Calculated properties

Formula  Symmetry  System  Theory  Eg (PBEsol) [eV]
NiTiAs  Pnma  compare: elements  DFT (PBEsol)  0.00